First-principles data

At the hybrid DFT (HSE06) level, a (100)-oriented surface of InMg5 (Amm2) (9.7 Å thick) (remark: doubtful: it includes the strain energy of another functional's geometry) shows a surface energy of 0.70 J/m2. At the mBEEF level, a (100)-oriented surface of In4Cu2Au (C2/m) (7.1 Å thick) (remark: doubtful: it includes the strain energy of another functional's geometry) shows a surface energy of 0.78 J/m2.